Calculations on CaCu₄In in F-43m, no. 216 (+1.5% uniaxial strain along [001], other dimensions held) with HSE03 yield a frequency of the lowest Γ-point optical mode (negative values denote imaginary frequencies) of 94.18 cm-1.
With GGA-PBEsol, we obtain for NiSn in P6₃/mmc, no. 194 (on the lattice of IrSn) a frequency of the lowest Γ-point optical mode (negative values denote imaginary frequencies) of 103.4 cm-1.
Calculations on Cu₂Si in Cmcm, no. 63 with GGA-PBEsol yield a frequency of the lowest Γ-point optical mode (negative values denote imaginary frequencies) of 47.45 cm-1, a λep of 0.249 and an average distance an electron travels between collisions at 300 K of 17.76 nm.
With SevenNet-0 (machine-learned potential), we obtain for PdAu2Zn2 in R-3m (at 4.5 GPa) a frequency of the lowest Γ-point optical mode (negative values denote imaginary frequencies) of 68.84 cm-1.